Simulation summary

HSE12s predicts that a two-dimensional crystal of monoclinic CdSn2O2Br2 (space group C2/m) (2 monolayers) has a calculated Eg^dir of 3.013 eV.
GW (G0W0 from r2SCAN) gives tetragonal NaAlSe2 (space group I4/mcm) a calculated Eg^dir of 4.022 eV.